## tetragonal strontium cobalt oxide Sr2Co2O5 (space group No. 123)
LDA results
net spin moment: 0.4 μB per atom

## MnCo2Al3 (space group P4/mmm)
r²SCAN results
net spin moment: 0.5 μB per atom

## tetragonal Sn-Pt-Ni compound Sn3PtNi12 (space group No. 123)
r²SCAN results
net spin moment: 0.2 μB per atom

## tetragonal Pu-Pd-In compound Pu2Pd2In (space group No. 127)
HSE06 results
remark: not the ground state
net spin moment: 2.1 μB per atom

## tetragonal uranium rhodium germanide URh2Ge2 (space group No. 139), +0.8% [100] uniaxial strain
PBEsol results
net spin moment: 0.0 μB per atom

## V2MoO6 (space group P-31m), +3.6% biaxial strain in the (0001) plane, other dimensions held
TM results
net spin moment: 0.4 μB per atom

## orthorhombic Ta-Mo-Co-Al compound TaMoCo3Al3 (space group No. 25)
v2-sregTM results
net spin moment: 0.4 μB per atom

## orthorhombic Eu-Ni compound EuNi (space group No. 63), lattice fixed to that of EuPd
optPBE-vdW results
net spin moment: 3.5 μB per atom

## VAg6In (space group P4/mmm)
PBEsol results
remark: not the ground state
net spin moment: 0.4 μB per atom

## monoclinic MnSe4Si (space group No. 12)
rVV10+SOC results
net spin moment: 0.5 μB per atom

## tetragonal As2Cr3O2Sr2 (space group No. 139), ferromagnetically ordered
PBEsol results
net spin moment: 0.8 μB per atom

## CrI3 (space group Pm-3m)
HSE06 results
net spin moment: 0.8 μB per atom
experiment: CrI3 (BiI3 type, R-3): saturation moment per atom = 0.775 μB